HSE06 run on post-perovskite MgGeO3 [Cmcm], substitutional Pb impurity at the Ge site, 1 in 6 finished: substitution energy = 3.84 eV
WC run on PbSnSe2 [P-1], substitutional Bi impurity at the Se site (next to 2 Pb and 4 Sn), 1 in 12 (remark: doubtful: it includes the strain energy of another functional's geometry) finished: substitution energy = 1.71 eV
MACE-MPA-0 (machine-learned potential) run on Al7P5As2 [Cm], substitutional Cd impurity at the Al site (site 6 of 7), 1 in 21 finished: substitution energy = 1.23 eV
rMS-RPBEl run on WC-type ZrTe, substitutional vanadium impurity at the Zr site, 1 in 18 (remark: doubtful: it includes the strain energy of another functional's geometry) finished: substitution energy = 2.11 eV
HSE06 run on TiCu3 [P6_3/mmc], substitutional Zn impurity at the Cu site, 1 in 18 finished: substitution energy = -0.49 eV
PBEsol run on Pt, substitutional Bi dopant, 1 in 27 (remark: doubtful) finished: substitution energy = 0.36 eV
optB88-vdW run on PtB [R-3m], substitutional Ga impurity at the B site, 1 in 14 (remark: doubtful: it includes the strain energy of another functional's geometry) finished: substitution energy = 0.58 eV
HSE06 run on La7Pt2Te2 [Imm2], substitutional Zr impurity at the La site (3-fold site), 1 in 21 finished: substitution energy = 1.65 eV
MACE-MPA-0 (machine-learned potential) run on Ru4RhAl5 [P4/mmm], substitutional Au impurity at the Ru site (site 1 of 2), 1 in 16 finished: substitution energy = 0.18 eV
rev-vdW-DF2 run on TaTe4 [C2/c], substitutional Ag impurity at the Ta site, 1 in 6 (remark: doubtful: it includes the strain energy of another functional's geometry) finished: substitution energy = 2.52 eV
HSE06 run on NiSiP2 [P3m1], substitutional Ge impurity at the Si site, 1 in 9 (remark: doubtful: this method may have relaxed the cell to another structure than the given one) finished: substitution energy = 0.32 eV
r2SCAN+SOC run on ZrInTe [P4/nmm], substitutional Se impurity at the Te site, 1 in 8 finished: substitution energy = -0.48 eV
HSE06 run on InCuGa2O4 [P-1], substitutional S impurity at the O site (site 2 of 4), 1 in 16 finished: substitution energy = 1.89 eV
HSE06 run on Ga5P3Se3 [Pm], Te substituting for Se (2-fold site), 1 in 9 finished: substitution energy = 0.66 eV
r²SCAN run on Rb4AuICl2 [P2/m], substitutional Te impurity at the Cl site (site 2 of 2), 1 in 8 finished: substitution energy = 3.32 eV
r2SCAN+rVV10 run on Ba3HfTi2O9 [P-3m1], substitutional Ni impurity at the Ti site, 1 in 4 finished: substitution energy = 8.47 eV